{"formula": "Hf6P3Se4S2", "sg": "C2/m", "xc": "rev-vdW-DF2", "ΔEf [eV atom⁻¹]": -1.41}
{"formula": "ZnLaSi", "sg": "#119", "case": "neutral zinc-site vacancy (V_Zn), cell size N_atoms = 30", "xc": "DFT-HSE06", "N(E) within ~0.4 eV of EF [states/eV per atom]": 0.449}
{"formula": "MgPb3S4", "sg": "R-3m", "case": "(11-20) surface, 8.1 Å film", "xc": "DFT-HSE06", "calculated min. direct gap [eV]": 2.450}
{"formula": "Ni2La2GeSi", "sg": "#99", "xc": "DFT-r2SCAN", "a [Å]": 4.210, "lattice constant c [Å]": 6.955}
{"formula": "Hf3Zn3N", "sg": "Fd-3m", "xc": "DFT-PBEsol", "ΔEf [eV atom⁻¹]": -0.78}
{"formula": "SrZrAs2O8", "sg": "C2/m", "xc": "DFT-r2SCAN", "remark": "doubtful", "conduction-band effective mass [m₀]": 0.99}
{"formula": "MnNb5", "sg": "#123", "case": "neutral niobium-site vacancy (V_Nb) (next to 4 Mn and 10 Nb), Nb-rich environment, 24 atoms per supercell", "xc": "DFT-r2SCAN", "formation energy [eV]": 3.74}
{"formula": "WZrMn2O8", "sg": "#65", "xc": "DFT-PBEsol", "remark": "not the ground state", "V/N [A^3/atom]": 11.3}